Q: What does DFT (LDA) give for Cu9NiPt2 in P4/mmm, #123 (-2% isotropic strain within the (110) plane)?
A: The strain energy Es is 8.909 meV/atom and the direction-averaged in-plane stress σip (positive for tension) is -6.328 GPa.

Task: estimate the PBE+D3(BJ) result for MoWS2Se2 in P-6m2, #187 (-4.5% isotropic strain within the (0001) plane).
Answer: frequency of the lowest Γ-point optical mode (negative values denote imaginary frequencies) 32.43 1/cm, orientationally averaged electronic relative permittivity εr,∞ 13.52 and long-wavelength index of refraction (isotropic average) 3.677

Q: What does DFT-PBEsol give for 2H-LiNbS2 in P63/mmc?
A: The frequency of the lowest Γ-point optical mode (negative values denote imaginary frequencies) is 61.16 1/cm.

Q: What does DFT-PBEsol give for an ultrathin sheet of PdTe2 (-1% in-plane biaxial strain) (remark: doubtful)?
A: The me* is 1.23 m₀.

Task: estimate the DFT-r2SCAN result for AlIn2GaO6 in R3 (remark: doubtful: it includes the strain energy of another functional's geometry).
Answer: formation enthalpy -2.21 eV/atom

Task: estimate the WC result for SnC3O8 in C2 (remark: doubtful).
Answer: directional harmonic mean hole mass ⟨1/mh*⟩⁻¹ 3.606 m₀

Task: estimate the PBE+D3(BJ) result for HfSSe in P3m1, #156.
Answer: bulk modulus B 38 GPa

Task: estimate the PET-OMat-S+D3(BJ) (machine-learned potential) result for AgYSTe in Pmm2, #25 ((001)-plane biaxial strain: +2%, cell clamped out of plane).
Answer: strain energy Es 6.842 meV/atom and direction-averaged in-plane stress σip (positive for tension) 2.156 GPa

Task: estimate the revTPSS result for BAlAs2 in Pmn2_1, #31.
Answer: theoretical VBM–CBM gap 0.42 eV

Q: What does rev-vdW-DF2 give for PtTe2 in P-3m1, #164?
A: The electronic DOS in a window of about ±0.2 eV centered on the Fermi energy is 0.418 states/eV per atom.

Q: What does rev-vdW-DF2 give for B6N5P in R32, #155?
A: The directional harmonic mean hole mass ⟨1/mh*⟩⁻¹ is 0.482 m₀.

Task: estimate the DFT-PBEsol result for CoFeAs2 in Pmn2_1, #31 (-1.2% isotropic strain within the (001) plane).
Answer: volume per atom 12.6 A^3/atom

Task: estimate the DFT-PBE result for Al2BiLaO6 in P3m1, #156 (pressure: 2.5 GPa).
Answer: volume per atom 13.3 A^3/atom

Task: estimate the PET-OMat-S (machine-learned potential) result for Al4C2Sn in R3m, #160.
Answer: frequency of the lowest Γ-point optical mode (negative values denote imaginary frequencies) -55.74 1/cm

Q: What does DFT-PBEsol give for AlMn2Nb in Fm-3m, #225 (+1% isotropic strain within the (001) plane)?
A: The net magnetization is 0.50 μB/atom.

Task: estimate the DFT-PBEsol result for W2NbTa2C5 in C2/m, #12.
Answer: formation enthalpy -0.34 eV/atom